DFT results

| formula | symmetry | method | r2SCAN gap without SOC [eV] |
|---|---|---|---|
| rock-salt BaPo | - | r2SCAN | 1.79 |
| C24H40FeN2O4 | P-1 | r2SCAN | 3.01 |
| LiNa2RbH4 | Cmcm | r2SCAN | 4.21 |
| MgSrBaS3 | Pnma | r2SCAN | 2.76 |
| Cs2SeHI | P2_1/m | r2SCAN | 3.52 |
| MgCaSrSbP | Cmc2_1 | r2SCAN | 1.22 |
| Ra2Te3 | P-1 | r2SCAN | 1.23 |
| Cs3RbTe2 | P-4m2 | r2SCAN | 2.17 |
| MgN2I2 | C2/m | r2SCAN | 4.15 |
| Sr2ZrTe4 | Pbam | r2SCAN | 0.52 |
| AgBaAsS3 | C2/m | r2SCAN | 1.40 |
| BaGe(BO3)2 | R-3 | r2SCAN | 4.97 |
| InAg2YS4 | Imma | r2SCAN | 0.51 |
| SrLi4Br6 | Cmcm | r2SCAN | 5.04 |
| PaBaTlS4 | I4mm | r2SCAN | 1.74 |
| Na5InO4 | Pmmn | r2SCAN | 2.34 |
| AcTlSeS | R3m | r2SCAN | 2.37 |
| C6H6CdN4 | P-1 | r2SCAN | 4.76 |
| Ag2Hf(BO3)2 | C2/m | r2SCAN | 1.79 |
| Co4V3LiSb4 | I-42m | r2SCAN | 0.65 |
| RuGa3 | P42/mnm | r2SCAN | 0.58 |
| LuB6O9(OH)3 | R3c | r2SCAN | 6.70 |
| C10H12N4O | P2/c | r2SCAN | 1.84 |
| ZnRuN5H13O2Cl4 | Cmc2_1 | r2SCAN | 3.05 |